DFT results

Within DFT-HSE06, CaLa2WO7 in P21/c is found to have a calculated electronic band gap of 4.51 eV.
Co4 Si1 in P-1, triclinic was studied in DFT-r2SCAN, where its bulk modulus equals 214 GPa.
Within DD-RSH-CAM with spin-orbit coupling, MgZn4S5 in P3m1 is found to have a calculated electronic band gap of 4.28 eV.
Within DFT-r2SCAN, Au1 Bi2 Nd1 O4 in P4/mmm, tetragonal is found to have a formation energy from the elements of -1.78 eV atom⁻¹.
Within DFT-r2SCAN, the (11-21) surface of LaAu4Zn6 in P-6m2 is found to have an E_surf of 1.05 J/m^2.
Within DFT-r2SCAN, Ir31 Ti1 in Pm-3m, cubic (no spin) is found to have a mass density of 21.92 g/cm3, a cohesive energy E_c of 7.13 eV atom⁻¹ and a density of states at the Fermi level of 0.872 per eV per atom.
Mg2 O7 V2 in C2/c, monoclinic was studied in derived from HSE06, and from the study of self-trapping (r²SCAN+rVV10, with the carrier's self-interaction removed), with any spin-orbit correction, where its calculated E_g (incl. any SOC shift) − STH level depth equals 3.23 eV.
Ga3 Ni2 in P-3m1, trigonal was studied in DFT-r2SCAN, where its r²SCAN ΔE_ads(H) equals -0.22 eV, its r²SCAN ΔE_ads(N) equals 0.81 eV and its r²SCAN adsorption energy difference ΔE_H* − ΔE_N* equals -1.03 eV.
Within DFT-r2SCAN, the (10-10) face of Co4 Fe1 Th1 in P-6m2, hexagonal is found to have a r2SCAN-calculated energy of nondissociative adsorption of NH3 of -0.87 eV.
The point defect N_i in orthorhombic AgInS2 was studied in the study of a defect (r²SCAN, against HSE06's band edges), where its E_form (mid-gap Fermi level, growth conditions favoring the defect) equals 3.51 eV and its ΔE_f of the interstitial (E_F at mid-gap, μ of the pure element) equals 2.48 eV.
Within DFT-PBEsol, the (012) surface of Sc5Ni4Si6 in Immm (no spin) is found to have an E_surf of 1.79 J/m^2.
Within DFT-r2SCAN, Gd4 Li1 Pd2 Sb1 in I4/mcm, tetragonal is found to have a magnetization M of 0.00 Bohr magnetons per atom.
Within DFT-r2SCAN, a neutral Pd vacancy in Gd2PdAl3 in P21/m is found to have a net moment change per monovacancy (ΔM_vac) of 0.38 μ_B.
The (12-35) face of Ba2 Hf7 O16 in R-3, rhombohedral was studied in DFT-r2SCAN (remark: perhaps lowered by a distortion), where its E_surf equals 1.13 J/m^2.
Within DFT-r2SCAN, Ca3 Ga4 Ru4 in I-43m, cubic is found to have a bulk modulus of 98 GPa.
Within DFT-r2SCAN, Hg3 Mg8 Ru1 S12 in P1, triclinic is found to have a magnetization M of 0.08 Bohr magnetons per atom.